DFT (r2SCAN) run on Al1 S6 Ti3 [No. 2] finished: Al 3p orbital occupancy per atom = 1.7, Ti 3d orbital occupancy per atom = 2.7, occupied Ti 3d band centre relative to the VBM = -3.11 eV, S 3p orbital occupancy per atom = 4.7, occupied S 3p band centre relative to the VBM = -4.12 eV